beta-Si3N4, Si_N–V_N center, 3-fold Si-coordinated N site (mean distance 1.74 Å) and 3-fold Si-coordinated N site (mean distance 1.74 Å), total magnetic moment 1 μB for q = -1 and 0 μB for q = -2
functional: r2SCAN + one-dimensional multiphonon theory with HSE06 coupling
remark: one charge is never the lowest (negative U); from an extrapolated curve; other routes probably dominate; such values missed their lab check badly, and real capture can be far faster
direct NMP hole capture cross section, 300 K, charge state -2: 6.4e-24 cm²

monoclinic HfO2, point defect Co_Hf, total magnetization (μB): 3 for q = +2, 2 for q = +1, metastable minimum for q = +2
functional: HISS + one-dimensional multiphonon theory with HSE06 coupling
remark: the same atoms are lower as another defect; the spin is unsure; the host also self-traps holes; such values missed their lab check badly, and real capture can be far faster
direct NMP hole capture cross section, 300 K, charge state +1: 1.1e-17 cm²